Rh$_2$InSi (Cmcm) by r²SCAN → interband ε$_2$ averaged over 800–2500 nm 26